Relaxed structures from a DFT study of a free-standing 1.11 nm thick (110) film of TaC (Fm-3m); 7 atomic layers

They can include metastable forms, forms that only their symmetry keeps from distorting, and reference structures, such as a clean host or a free molecule. Many lattices were held, and may come from another functional.

A film (7 C and 7 Ta atoms), relaxed in PBEsol:
14
Lattice="3.1587 0 0 0 4.4671 0 0 0 24.5" pbc="T T F"
C 0 2.234 7.538
Ta 0 0 7.73
Ta 1.579 2.234 9.045
C 1.579 0 9.1
Ta 0 0 10.662
C 0 2.234 10.69
C 1.579 0 12.25
Ta 1.579 2.234 12.25
Ta 0 0 13.838
C 0 2.234 13.81
C 1.579 0 15.4
Ta 1.579 2.234 15.455
Ta 0 0 16.77
C 0 2.234 16.962

A film (7 C and 7 Ta atoms), relaxed in r2SCAN:
14
Lattice="3.1587 0 0 0 4.4671 0 0 0 24.5" pbc="T T F"
C 0 2.234 7.507
Ta 0 0 7.693
Ta 1.579 2.234 9.006
C 1.579 0 9.068
Ta 0 0 10.641
C 0 2.234 10.682
C 1.579 0 12.25
Ta 1.579 2.234 12.25
C 0 2.234 13.818
Ta 0 0 13.859
C 1.579 0 15.432
Ta 1.579 2.234 15.494
Ta 0 0 16.807
C 0 2.234 16.993
